Simulation summary

formula	space group	theory	result
monoclinic Mn<sub>5</sub>TiO<sub>12</sub>	C2/m, no. 12	r2SCAN+U+rVV10	local magnetic moment on Ti 0.03 Bohr magnetons
tetragonal UCaLiF8	#82	r2SCAN+U	local magnetic moment on U 0.87 Bohr magnetons
rhombohedral Mn<sub>6</sub>VO<sub>12</sub>	R-3, no. 148	r2SCAN+U	local magnetic moment on Mn 3.32 Bohr magnetons; local magnetic moment on V 0.36 Bohr magnetons
trigonal CeY<sub>2</sub>N<sub>3</sub>	P-3m1, no. 164	r2SCAN meta-GGA	local magnetic moment on Ce 0.54 Bohr magnetons
monoclinic LaCoGeSi	P2<sub>1</sub>/m, no. 11	r2SCAN meta-GGA	local magnetic moment on Co 0.80 Bohr magnetons
monoclinic Ce<sub>2</sub>VO<sub>2</sub>Se<sub>2</sub>	C2/m, no. 12	r2SCAN meta-GGA	local magnetic moment on Ce 0.96 Bohr magnetons; local magnetic moment on V 2.08 Bohr magnetons
CoAuTe2	R-3m	r2SCAN meta-GGA	local magnetic moment on Co 0.10 Bohr magnetons
tetragonal MnNi<sub>12</sub>Cu<sub>3</sub>	P4/mmm, no. 123	r2SCAN meta-GGA	local magnetic moment on Mn 3.50 Bohr magnetons